Simulation summary

[hybrid DFT (HSE06)] CaSc4Pd5 intermetallic (P4/mmm, tetragonal), (110)-oriented surface, 7.0 Å thick film (remark: doubtful: it includes the strain energy of another functional's geometry): E_surf = 1.14 J/m²
[DFT (r2SCAN)] tantalum iron boride TaFeB4 (P6/mmm, hexagonal), (11-20)-oriented surface, 6.2 Å thick film (remark: doubtful: the cells may be in different spin or electronic states, so their differences needn't come from the stated change): E_surf = 2.43 J/m²